Task: estimate the SevenNet-0 (machine-learned potential) result for orthorhombic MgZrNi2 intermetallic (Amm2, no. 38).
Answer: heat of formation -0.31 eV per atom

Task: estimate the hybrid DFT (HSE06) result for monoclinic hafnium trisulfide (HfS3) (P21/m, no. 11) (remark: doubtful: it includes the strain energy of another functional's geometry).
Answer: heat of formation -1.34 eV per atom

Q: What does hybrid DFT (HSE06) give for Au4Ag3In2 (C2/m)?
A: The heat of formation is -0.14 eV per atom.

Q: What does DFT (r2SCAN) give for Ag7Zn2Ga2 (Imm2)?
A: The heat of formation is 0.02 eV per atom.

Task: estimate the BEEF-vdW result for Nb2MoAl (Ama2).
Answer: heat of formation -0.21 eV per atom

Q: What does PET-OMAD-S (machine-learned potential) give for tetragonal Ba2Au3Zn4Ge (barium gold zinc germanide) (P-4m2, no. 115)?
A: The heat of formation is -0.44 eV per atom.

Q: What does DFT (r2SCAN) give for CdHg4SeTe4 (P1)?
A: The heat of formation is -0.28 eV per atom.

Q: What does PET-OMAD-S (machine-learned potential) give for ScCuSe2 (C2/m)?
A: The heat of formation is -1.14 eV per atom.

Q: What does DFT-PBEsol give for triclinic Cu3Ga3S4O2 (P-1, no. 2)?
A: The heat of formation is -0.66 eV per atom.

Q: What does hybrid DFT (HSE06) give for Gd2Te3 (Pnma) (remark: doubtful: it includes the strain energy of another functional's geometry)?
A: The heat of formation is -1.62 eV per atom.

Task: estimate the PET-MAD-S 1.6 (machine-learned potential) result for orthorhombic BaZnGa intermetallic (Pnma, no. 62).
Answer: heat of formation -0.40 eV per atom

Q: What does DFT-PBEsol give for Sc2PdPt3Zn3 (Cm)?
A: The heat of formation is -0.83 eV per atom.

Task: estimate the PET-OMat-S (machine-learned potential) result for trigonal Hf2TiTe6 (hafnium titanium telluride) (P-31m, no. 162) (remark: doubtful: it includes the strain energy of another functional's geometry).
Answer: heat of formation -0.77 eV per atom

Q: What does BEEF-vdW give for trigonal RbLi2AcBi2 intermetallic (P-3m1, no. 164) (remark: doubtful: it includes the strain energy of another functional's geometry)?
A: The heat of formation is -0.66 eV per atom.

Task: estimate the r2SCAN+SOC result for rhombohedral AgCu6 intermetallic (R-3, no. 148) (remark: doubtful: it includes the strain energy of another functional's geometry).
Answer: heat of formation 0.07 eV per atom

Task: estimate the hybrid DFT (HSE06) result for monoclinic Ce2Br5 (cerium bromide) (P21/m, no. 11) (remark: doubtful: it includes the strain energy of another functional's geometry).
Answer: heat of formation -2.34 eV per atom